Li$_3$Te$_4$SbO$_{12}$ in P1 by GGA-PBE (remark: doubtful) -> formation energy -1.34 eV/atom
OsBC in P6$_3$mc by LDA -> formation energy 0.49 eV/atom
HfVSi in F$\bar{4}$3m by PET-OMat-S (machine-learned potential) -> formation energy 0.38 eV/atom
PbSnAs$_2$ in R3m by GGA-PBE -> formation energy 0.09 eV/atom
stannite Cu$_2$HgSnSe$_4$ by vdW-DF-C09 -> formation energy -0.19 eV/atom
lithium arsenide (Li$_3$As) in P6$_3$/mmc by GGA-PBE -> formation energy -0.73 eV/atom [expt.: formation enthalpy -340 kJ/mol, or -0.881 eV/atom]
L12 Fe$_3$Ni in Pm$\bar{3}$m by GGA-PBEsol -> formation energy 0.05 eV/atom
LuYOsMg in F$\bar{4}$3m by GGA-PBE -> formation energy -0.12 eV/atom
Ga$_2$CS in R3m by GGA-PBE -> formation energy -0.08 eV/atom
Nb$_3$Ni$_3$SnGeSi$_2$ in Pm by r²SCAN -> formation energy -0.34 eV/atom
AgBiF4 in R-3m by PET-MAD-S 1.6+D3(BJ) (machine-learned potential) -> formation energy -2.10 eV/atom
NbZrTiO$_6$ in P3m1 by WC (remark: doubtful: it includes the strain energy of another functional's geometry) -> formation energy -3.12 eV/atom
Y4Sb2Se3 in P-43m by PET-OMat-S+D3(BJ) (machine-learned potential) -> formation energy -0.93 eV/atom
SrCaTi2O6 in P4/mmm by GGA-PBEsol -> formation energy -3.20 eV/atom
Pd$_2$InGe in Pmn2$_1$ by GGA-PBEsol -> formation energy -0.50 eV/atom
Li$_3$MnGe$_4$ in P$\bar{1}$ by GGA-PBE -> formation energy -0.15 eV/atom
BiSbS$_3$, 2D slab by LDA (remark: doubtful: it includes the strain energy of another functional's geometry) -> formation energy -0.36 eV/atom
ZrSn3S8 in R-3m by AM05 -> formation energy -0.60 eV/atom
ZrSn2S6, sheet by LAK (remark: doubtful: it includes the strain energy of another functional's geometry) -> formation energy -0.88 eV/atom
Cs$_2$RbGe$_3$I$_9$ in P$\bar{3}$m1 by LDA -> formation energy -1.15 eV/atom
LaRu$_3$GeSi in P$\bar{6}$c2 by SevenNet-l3i5 (machine-learned potential) (remark: doubtful) -> formation energy -0.57 eV/atom
Ti$_2$SSe$_2$Te in P$\bar{3}$m1 by PBE+D3(BJ) -> formation energy -0.95 eV/atom
InGaTe$_2$ in R3m by PET-OMAD-S+D3(BJ) (machine-learned potential) -> formation energy -0.21 eV/atom
In3AlAs2Bi2 in Cm by GGA-PBE -> formation energy -0.12 eV/atom